We ran PBEsol ΔSCF on r2SCAN+rVV10 geometries on a surface O atom (bonded to Hf, and to Hf of the adsorbate; 0.6 Å above the adsorbate-free surface's top heavy atom) beside the adsorbed product of the step Hf(NMe2)3* → Hf(NMe2)2* + NMe2* (earlier: Hf(NMe2)4 dissociates at its bond to NMe2) on bare monoclinic-phase HfO2 (-111) substrate (0.76 nm⁻² coverage) (remark: its lab check passed, but had no case like this; the product may have lower forms) and found that its O 1s core-level binding energy (CLBE, from the surface's pre-adsorption vacuum level, aligned to one measured peak) is 535.04 eV and its XPS chemical shift of O 1s from the substrate component is -0.61 eV.
We ran HSE06 ΔSCF on r2SCAN+rVV10 geometries on an O atom (in CH5O3Si; bonded to H and O; accepting an H bond from O, donating an H bond to O) of the adsorbed product of the step O-SiH2Me* + O3 → O-SiHMe(OOOH)* (earlier: SiH3Me binds at O-H and loses H as H2) on α-cristobalite SiO2(101) surface with 4.9 single silanol groups per nm² (0.61 nm⁻² coverage) (remark: its lab check passed, but had no case like this; the product may have lower forms; less sure, as electrons probably drifted into a level that the hole pulls down) and found that its O 1s core-level binding energy (CLBE, from the surface's pre-adsorption vacuum level, aligned to one measured peak) is 539.55 eV and its XPS chemical shift of O 1s from the substrate component is 1.60 eV.